| Compound | Space group | Case | Theory | Remark | Result |
|---|---|---|---|---|---|
| β-Ga2O3 | C2/m | Ca on Ga's site, charge +1, spin 1, on the Ga site with 6 O at a mean 2.00 Å, about C1 symmetry, nucleus: O with 2 Ga at 1.91 to 2.06 Å and 1 Ca at 2.31 Å, with the most spin | HSE06 | - | net p spin on the atom (in its PAW sphere) 0.664 electrons |
| β-Si₃N₄(0001) slab terminated by 6.0 OH and 6.0 NH per square nanometer of surface | - | surface Si atom (bonded to O and 2 N, and to O of the adsorbate; 1.1 Å below the adsorbate-free surface's top heavy atom) beside adsorbed atomic O, areal coverage of 0.67 per square nanometer | r2SCAN on r2SCAN+rVV10 geometries | the surface is metastable, as it has a lower form; a bond of the surface opens | Bader charge of Si (ground state) 3.14 e; Bader charge of Si (with the core hole, counting its charge) 3.20 e |
| dititanium nitride | No. 136 | vacancy-mediated Bi diffusion, occupying the Ti lattice site, associated with a missing Ti atom | r²SCAN | not checked against measurements; activation energies built on it missed their lab check | migration barrier (along [001]) 3.16 eV; upper bound on the migration barrier (in all three dimensions) 3.54 eV; top of the highest hop in which the guest moves (above the lowest guest-vacancy pair) 3.16 eV |
| conversion of the ring species cyclo[C(CH₂)CCCHCH(O)]* to cyclo[C(CH)CCCHCH(O)]* with release of H* onto Ir(100) | - | - | optB88-vdW//rev-vdW-DF2 | the same calculation in rev-vdW-DF2 missed its lab check | activation barrier from the adsorbed reactant 0.96 eV |